First-principles data

With B2GP-PLYP-D3(BJ)//ωB97X-D3(BJ), we obtain for the gas-phase dissociation BMe2(OH2) → BMe(OH2) + CH3 (remark: not checked against measurements; a ligand is only loosely held, with no true bond) a bond dissociation energy at 0 K of 3.18 eV.
With transition-state theory on rev-vdW-DF2//r2SCAN+rVV10, we obtain for the reaction Hf(NEtMe)4 → Hf(NEtMe)3* + NEtMe* (opening one of the surface's Si-Si bonds; Hf(NEtMe)4 = tetrakis(ethylmethylamido)hafnium) on Si(100)-(2×1), with one H on each dimer atom (1.18 nm² cell, gas at 10 Pa) (remark: this method missed its lab check on sticking probabilities; crowded by its periodic images; with estimated vibrations) a log10 of the rate constant of the reaction from the adsorbed state in s⁻¹ (250 °C) of 0.2.
Calculations on Mg-doped wurtzite ZnO with Mg on 50% of cation sites, filling adjacent (0001) planes one after another (stress-free Zn24Mg24O48 supercell, lowest-barrier unconstrained polarization reversal pathway found in 48 f.u.) with DFT-LDA (remark: not checked against measurements; its saddle is one of uniform reversal) yield a switching barrier of 33.9 meV per formula unit.
Calculations on an In atom (with a share of the trapped electrons; neighbours O at 2.05, 2.12, 2.22 and 2.36 Å; nearest metal In at 2.74 Å; 2.78 Å from the defect) at interstitial H (charge -1; as a hydroxyl; nearest metals Ga at 2.4 Å, In at 2.7 Å, In at 2.8 Å, Zn at 3.0 Å and In at 3.0 Å) in amorphous In-Ga-Zn oxide (In:Ga:Zn = 1:1:2) with r2SCAN ΔSCF (remark: not checked against measurements; a learned potential made the glass; it may ionize in a larger cell; metals trap two of the electrons, and in HSE06 such forms are almost never as stable as charge +1; includes a lasting rearrangement of the glass; without the cell's charged background, about 0.2 eV higher per unit of positive charge) yield a core-level In 3d binding-energy shift (relative to its element's mean in the defect-free film) of -0.47 eV.
Calculations on an O vacancy near the interface of amorphous Al2O3 on amorphous SiO2 (2.1 Å into the amorphous Al2O3 from interface 1, at a site bonded to 3 Al) with HSE06 hybrid DFT (remark: one site in one model; a metastable level; an unsure charge correction; a lower structure may be missing; this method missed its lab check) yield a transition level above valence band of amorphous Al2O3 (+2/+1) of 4.38 eV, a transition level below conduction band of amorphous Al2O3 (+2/+1) of 1.05 eV, a transition level above valence band of amorphous SiO2 (+2/+1) of 4.90 eV and a transition level below conduction band of amorphous SiO2 (+2/+1) of 2.57 eV.
With r2SCAN meta-GGA, we obtain for interstitial O (O_i) in alpha-alumina (space group R-3c, no. 167) (charge +1, C1 symmetry, local vibrational mode: the only one, mainly a stretch of O-O) (remark: its lab check passed, but had no case like this) an isotope shift of the harmonic wavenumber (¹⁸O in place of ¹⁶O at the defect's O) of -29.8 cm-1 and an isotope shift of the harmonic wavenumber (¹⁸O in place of ¹⁶O at an O 1.36 Å from the defect's O) of -28.2 cm-1.
With harmonic transition-state theory on RPBE//rev-vdW-DF2, we obtain for SiClI3(ads) → SiClI2(ads) + I(ads) on TiSi(210) (Si termination, b < c < a setting) (remark: an adsorbate has partly split; it probably has a faster way to split) a log10 of the forward rate constant in s⁻¹ (200 °C) of 9.0, a log10 of the forward rate constant in s⁻¹ (300 °C) of 9.6 and a log10 of the forward rate constant in s⁻¹ (400 °C) of 10.0.
With r2SCAN + transition-state theory with r2SCAN vibrations, we obtain for monoclinic AlAu (space group P2_1/m, no. 11) (stoichiometric compound, cell setting with β = 92°) (remark: this method missed its lab check on diffusion in compounds; a lower path may exist) a Arrhenius activation energy at 300 °C of the net-transport (not tracer) diffusivity of whole formula units (along b) of 1.66 eV, a log10 of the net-transport (not tracer) diffusivity of whole formula units in cm²/s at 100 °C (along b) of -23.9, a log10 of the net-transport (not tracer) diffusivity of whole formula units in cm²/s at 300 °C (along b) of -16.1, a log10 of the net-transport (not tracer) diffusivity of whole formula units in cm²/s at 400 °C (along b) of -13.9, a prefactor of the net-transport (not tracer) diffusivity of whole formula units (along b) of 0.03 cm²/s and an activation volume of the net-transport (not tracer) diffusivity of whole formula units (along b) of 0.86 atomic volumes.
With PBE0-D3(BJ)//ωB97X-D3(BJ), we obtain for the gas-phase dissociative ionization e⁻ + tBu → CMe2⁺ + CH3 + 2 e⁻ (parent molecule: tert-butyl radical) (remark: not checked against measurements) a thermochemical threshold energy at 0 K of 11.50 eV.
With ωB97M-V//ωB97X-D3(BJ), we obtain for gaseous TiCl2(NH2)⁻ (anion of: amidodichlorotitanium) a ground-state spin multiplicity of 3.
With PBEsol on r2SCAN+rVV10 geometries, we obtain for a short-circuited capacitor of tetragonal P4mm BaTiO3(001) with O-terminated RuO2(110) electrodes (11 cation planes thick, ending in BaO, rutile RuO2 strained to fit the film, single domain) (remark: the same calculation in r2SCAN+rVV10 missed its lab check; an interface reacted; sensitive to spin; includes any change in the interface's bonding) a change in the electron barrier on polarization switching (pointing away from the electrode minus toward it) of 0.07 eV.
Calculations on the reaction [C5H7O2]* + Hf(OtBu)4 → OtBu* + [C5H7O2]Hf(OtBu)3* (Hf(OtBu)4 = tetrakis(tert-butoxo)hafnium) at a full inhibitor layer of acetylacetone (enol) (bound by Hacac + OH* → C5H7O2* + H2O; 3.3 per nm²), less one molecule per cell, on a-HfO2 slab with 6.7 surface OH per nm² (lateral cell area 1.19 nm², under 10 Pa of gas) with transition-state theory on ωB97M-V//r2SCAN+rVV10 (remark: not checked against measurements; an unconfirmed saddle; crowded by its periodic images; one patch of a glass that a learned potential made; the product can fall back, so it assumes a further step that takes 1 s; with estimated vibrations) yield a log10 of the net rate per site in s⁻¹, ignoring competing reactions (150 °C) of -21.3, a log10 of the net rate per site in s⁻¹, ignoring competing reactions (250 °C) of -21.3 and a log10 of the net rate per site in s⁻¹, ignoring competing reactions (350 °C) of -21.3.
With LAK ΔSCF on r2SCAN geometries, we obtain for a W atom (bonded to 1 O at 2.27 Å, 8 W at 2.60 to 3.40 Å and 1 Al at 2.73 Å; in the electrode's outer plane) in a stack of a-Al2O3 between two W(110) contacts (6.2 extra O/nm²) (remark: atoms' shifts narrowly missed their lab check; one small model of the interface; the stack has a lower, rebuilt form) a core-level W 4f7/2 binding energy (from the Fermi level, calibrated to one measured line) of 30.97 eV and a core-level W 4f binding-energy shift (relative to the mean line inside the electrode) of -0.22 eV.
With PBEsol at r2SCAN's lattice, we obtain for the complex formed by the H interstitial and F substituting for O (H_i–F_O) in anatase titanium dioxide (space group I4_1/amd, no. 141) (charge +2, C1 but nearly Cs symmetry, local vibrational mode: the highest of 2, mainly a stretch of O-H) (remark: the defect's name may not fit its relaxed structure) a harmonic wavenumber of 3413 cm-1.
With r2SCAN on r2SCAN+rVV10 geometries, we obtain for intact adsorbed SiMe2(NMe2)2 on α-cristobalite SiO2(101) with 4.9 single silanols per nm² (coverage 0.61 per nm²) a shift of the vacuum level by the adsorbate (relative to the adsorbate-free surface) of -0.60 eV.
With B2GP-PLYP-D3(BJ)//ωB97X-D3(BJ), we obtain for the gas-phase dissociative ionization e⁻ + Mg(SiH3)Cl → MgCl⁺ + SiH3 + 2 e⁻ (remark: not checked against measurements) a thermochemical threshold energy at 0 K of 10.22 eV.
Calculations on a surface Ga atom (bonded to 4 O, and to Cl of the adsorbate; 2.1 Å below the adsorbate-free surface's top heavy atom) beside intact adsorbed TiCl4 on clean amorphous InGaZnO4 surface (areal coverage of 0.86 per square nanometer) with HSE06 ΔSCF on r2SCAN+rVV10 geometries (remark: its lab check passed, but had no case like this; one small patch, and a learned potential made the glass) yield a core-level Ga 2p3/2 binding-energy shift (relative to the substrate's own line) of 0.62 eV.
With ωB97M-V//ωB97X-D3(BJ), we obtain for the gas-phase dissociative ionization e⁻ + RhCp(C2H4)(CO) → Rh(C2H4)(CO)⁺ + Cp + 2 e⁻ (remark: not checked against measurements; a ground state's spin is unsure) a thermochemical threshold energy at 0 K of 10.76 eV.
With rev-vdW-DF2, we obtain for CH3N(CH3)CH2CH2NCH3(a) → CH3NCH2CHN(CH3)CH3(a) + H(a) on NiSi(111)-Ni/Si (remark: not checked against measurements) a reaction energy (each species adsorbed separately) of -0.46 eV.
Calculations on the reaction BH3(g) + H* → BH2* + H2(g) (exchange with a surface group; the two bonds swap partners) at a surface Si atom on H-passivated Si(001)-(2×1) with one P atom immediately below the reaction site (A = 2.36 nm² per surface cell) with HSE06-D3(BJ)//r2SCAN+rVV10 (remark: not checked against measurements; a higher saddle may lie on the way; its electronic state is in doubt; the saddle covers only a later part of the step) yield an activation barrier (from the adsorbed state) of 0.83 eV and a transition-state energy (relative to the separated reactants) of -0.13 eV.
With HSE06 on r2SCAN geometries, we obtain for a Ga atom (bonded to 4 O; 3.08 Å from the defect) at interstitial H (charge +1; as a hydroxyl; nearest metals Ga at 2.5 Å, Ga at 2.5 Å, Ga at 2.7 Å, Ga at 2.8 Å and Ga at 3.1 Å) in amorphous In-Ga oxide (In:Ga = 1:5) (remark: such values missed their lab check; a learned potential made the glass) a quadrupole coupling C_Q of ⁷¹Ga of -16.5 MHz.
With r2SCAN ΔSCF, we obtain for an O vacancy (VO) in α-quartz germanium dioxide (space group P3_121, no. 152) (charge +2, atom: O with 3 Ge at 1.87 to 1.93 Å, 1.9 Å from the defect) (remark: such values missed their lab check) a core-level O 1s binding-energy shift (relative to the perfect crystal) of 2.47 eV, an initial-state part of the O 1s shift (relative to the perfect crystal) of 2.79 eV and a final-state (screening) part of the O 1s shift (relative to the perfect crystal) of -0.32 eV.
Calculations on an O atom (of a hydroxyl; neighbours Zn at 2.09 Å (which has 4 O), Zn at 2.13 Å (5 O), In at 2.19 Å (6 O); H at 0.976 Å; 0.98 Å from the defect) at interstitial H (charge -1; as a hydroxyl; nearest metals Zn at 2.3 Å, Zn at 2.5 Å, Zn at 2.6 Å, In at 2.7 Å and Zn at 3.0 Å) in amorphous In-Zn oxide (In:Zn = 1:3) with LAK ΔSCF on r2SCAN geometries (remark: a learned potential made the glass; it may ionize in a larger cell; metals trap two of the electrons, and in HSE06 such forms are almost never as stable as charge +1; without the cell's charged background, about 0.2 eV higher per unit of positive charge) yield a core-level O 1s binding-energy shift (relative to its element's mean in the defect-free film) of 1.87 eV.
Calculations on an additional O atom in a-TiSi (1 cell, minimum-energy site, neighbor distances d(Ti) = 1.92, 1.97, 2.04, 2.05 Å, excl. ZPE) with RPBE on rescaled r2SCAN geometries (remark: not checked against measurements; a most stable site has a host atom moved to another place, and a lower one may have been missed; a learned potential made the glass) yield a solution energy at the most stable site (per atom, from triplet O2 gas) of -3.38 eV.
With r2SCAN+rVV10, we obtain for polar orthorhombic (Pca21) Hf0.5Zr0.5O2 with Al on 6.25% of the cation sites and compensating vacancies on 1.56% of the O sites ((001) film at +2% biaxial strain, one quasi-random Hf15Zr15Al2O63 cell, uniform polarization reversal through the tetragonal structure) (remark: the tetragonal structure is distorted) a mean travel of the anions relative to the cations of 0.405 Å and an effective charge of an anion over its travel of -1.87 e.
With HSE06 on r2SCAN+rVV10 geometries, we obtain for K in place of Ba at the 180° domain wall on (100) in tetragonal BaTiO3 (with a and b clamped to SrTiO3, charge -1, defect at (0, 0, 0) of the non-polar parent's cell, one defect per 65 Å² of wall, wall moving held flat) (remark: not checked against measurements; may not be converged with the cell's length) a barrier for the same area of wall without the defect of 0.413 eV.
With r2SCAN+rVV10//rev-vdW-DF2, we obtain for adsorbed CO2 on Mo(321) (remark: the same calculation in rev-vdW-DF2 missed its lab check) an adsorption energy (negative if bound) of -2.34 eV and a formation energy (against H2O(g), CH4(g) and H2(g)) of -0.02 eV.
Calculations on an N atom (bonded to 2 C, and to Ti of the surface) of intact adsorbed pyridine on bare TiN(100) (coverage 0.86 per nm²) with PBEsol ΔSCF on r2SCAN+rVV10 geometries (remark: its lab check passed, but had no case like this) yield a core-level N 1s binding energy (from the Fermi level, calibrated to one measured line) of 397.94 eV and a core-level N 1s binding-energy shift (relative to the substrate's own line) of 0.51 eV.
Calculations on polar orthorhombic (Pca21) Hf0.5Zr0.5O2 with La on 12.5% of the cation sites and compensating vacancies on 3.12% of the O sites ((001) film at 0% biaxial strain, one quasi-random Hf14Zr14La4O62 cell, single domain, axis 1 the long one and 3 along the polarization as counted from fluorite) with r2SCAN meta-GGA (remark: not checked against measurements) yield an elastic constant C11 of 294 GPa, an elastic constant C22 of 349 GPa, an elastic constant C33 of 367 GPa, an elastic constant C23 of 130 GPa, an elastic constant C13 of 109 GPa and an elastic constant C12 of 120 GPa.
Calculations on the gas-phase dissociative electron attachment e⁻ + Al(SiMe3)Cl2 → Al(SiMe3)Cl + Cl⁻ with ωB97M-V//ωB97X-D3(BJ) (remark: not checked against measurements) yield a thermochemical threshold energy at 0 K of 1.48 eV.
Calculations on the reaction Sc(Me-amd)(Cp)* → Sc(Cp)* + Me-amd* on Al/Sc-terminated Al3Sc(111) (Me-amd: N,N'-dimethylacetamidinate) with harmonic transition-state theory on optB88-vdW//rev-vdW-DF2 (remark: the same calculation in rev-vdW-DF2 missed its lab check on barriers; no saddle, and the path may rise further) yield a log10 of the forward rate constant in s⁻¹ (200 °C) of 5.0, a log10 of the forward rate constant in s⁻¹ (300 °C) of 6.2, a log10 of the forward rate constant in s⁻¹ (400 °C) of 7.0 and a log10 of the backward rate constant in s⁻¹ (300 °C, per site at unit coverages) of 12.3.
With r2SCAN meta-GGA, we obtain for a Ga atom (neighbours O at 1.81, 1.81, 1.83 and 1.94 Å; nearest metal Zn at 2.79 Å; 2.73 Å from the defect) at an O vacancy (charge +2; the missing O was bonded to 2 Ga and 1 Zn; nearest metals Zn at 1.6 Å, Ga at 2.4 Å, Ga at 2.7 Å, Zn at 3.5 Å and Ga at 3.5 Å) in non-crystalline In–Ga–Zn oxide with [In]:[Ga]:[Zn] = 2:3:1 (remark: such values missed their lab check; a learned potential made the glass) a quadrupole coupling C_Q of ⁷¹Ga of 24.6 MHz and a field-gradient asymmetry η of 0.55.